First-principles data

Crystal  Case  Functional  Remark  Al-F distance in the product between the atoms that were meant to bond [Å]
(0001) surface of AlN with 3/4 of the first-layer aluminum atoms bonded to OH and 1/4 to H₂O  etch step *Al + *OH + HF(g) + HF(g) → *Al-F + HF(g) + H2O(g) (HF turning OH into H2O, with a second HF as the proton's relay), 1.00 nm² cell  r2SCAN+rVV10  other bonds change too; the polar slab has an unscreened field; the surface is metastable, as it has a lower form  3.36